Simulation summary

[r2SCAN+rVV10] Na2TlLaCl6 [R3, #146]: calculated Eg (direct) = 4.29 eV, calculated Eg^SOC = 4.17 eV
[HSE] CaFeB14 [Imma, #74]: calculated Eg (direct) = 1.68 eV